Computed values

formula	symmetry	method	ΔH_f [eV atom⁻¹]
cubic K4BrF3	Pm-3m, cubic	DFT-LDA	-2.5
trigonal CaAl2Si2 (calcium aluminum silicide)	P-3m1, trigonal	r²SCAN	-0.4